{"formula": "Ag3TlCl2F6", "sg": "C2/m", "xc": "DFT (r2SCAN)", "largest spin magnetic moment in an atom-centered sphere [μ_B]": 0.34, "energy of the lowest competing magnetic order relative to the lowest altermagnetic order [meV per magnetic atom]": -33}
{"formula": "CoMg14CuO16", "sg": "Pmmm", "xc": "r2SCAN+U", "largest spin magnetic moment in an atom-centered sphere [μ_B]": 2.58}